Calculated properties

We ran DFT-r2SCAN on interstitial F in amorphous Ga-Zn oxide (Ga:Zn = 1:2) (at a site where it rests at charge -1 as a fluoride ion, with F bonded to Ga at 1.95 Å, Zn at 2.09 Å, Zn at 2.41 Å, Fermi level at the conduction band minimum, against ½F2) (remark: a learned potential made the glass; not checked against measurements; one site in one model) and found that its defect formation energy, q = -1 is -3.66 eV.
We ran ωB97M-V//PBE0-D3(BJ) on the gas-phase reaction GaH2(OH) → GaH + H2O (remark: not checked against measurements) and found that its 298 K reaction enthalpy is 120.5 kJ/mol, its ΔG (298 K, 1 bar) is 83 kJ/mol, its ΔG (500 K, 1 bar) is 58 kJ/mol and its ΔG (700 K, 1 bar) is 33 kJ/mol.
When wurtzite-type AlN with calcium substituted on 25% and zirconium on 25% of the cation sites (stress-free, one quasi-random Al24Ca12Zr12N48 cell, single domain) is calculated with r2SCAN+rVV10 (remark: not checked against measurements), the second-order elastic constant C11 is 217 GPa, the second-order elastic constant C12 is 128 GPa, the second-order elastic constant C13 is 102 GPa, the second-order elastic constant C33 is 140 GPa and the second-order elastic constant C44 is 76 GPa.
We ran DFT-r2SCAN on an ordered alloy formed by replacing 1 out of every 8 In atoms with C in indium monophosphide (F$\bar{4}$3m) (neutral In7CP8 cell of symmetry F-43m, in shear on (111) along [11-2], other stresses relaxed) and found that its ΔV/V$_0$ at shear strain γ = 1.4% is 0.0 %, its ΔV/V$_0$ at shear strain γ = 3.5% is 0.0 %, its ΔV/V$_0$ at shear strain γ = 7% is -0.2 %, its ΔV/V$_0$ at shear strain γ = 10.5% is -0.5 %, its ΔV/V$_0$ at shear strain γ = 14% is -0.9 % and its ΔV/V$_0$ at shear strain γ = 17.5% is -1.4 %.
We ran RPBE on r2SCAN geometries on Cu on Nb's site in amorphous NbN (mean over sites) (remark: not checked against measurements; a learned potential made the glass; some hops differ from the host atom's; only 2 sites gave a value; sites were chosen for an easy hop of the host's atom) and found that its binding energy to a neighboring Nb vacancy (positive = attractive) is 0.09 eV.
We ran r2SCAN with semicore states on a Ga atom (bonded to 4 O at 1.83 to 1.96 Å) in amorphous mixed oxide of indium, gallium and zinc in the atomic proportions 1:4:1 (defect-free, quenched sample 2) (remark: such values missed their lab check; a learned potential made the glass) and found that its ⁷¹Ga quadrupole coupling constant (C_Q) is 24.9 MHz.
We ran HSE06 ΔSCF on r2SCAN+rVV10 geometries on a surface O atom (bonded to Ti, and to Mo of the adsorbate; 0.3 Å above the adsorbate-free surface's top heavy atom) beside the adsorbed product of the step O-H* + MoO2Cl2 → O-MoO2Cl* + HCl on hydroxylated anatase TiO$_2$ (001) facet with 4.7 singly coordinated OH groups per nm² (coverage 0.78 per nm²) (remark: its lab check passed, but had no case like this; the real surface's full reconstruction is left out; the product may have lower forms) and found that its O 1s BE (vs. E$_{vac}$ of the adsorbate-free surface, one-point calibration to experiment) is 536.24 eV and its O 1s core-level shift with respect to the substrate line is 0.48 eV.
We ran PBE0-D3(BJ)//ωB97X-D3(BJ) on the gas-phase ion-pair formation e⁻ + SiH2(NEtMe) → SiH2⁻ + NEtMe⁺ (rearranged) + e⁻ (remark: not checked against measurements) and found that its thermodynamic threshold energy at 0 K is 7.07 eV.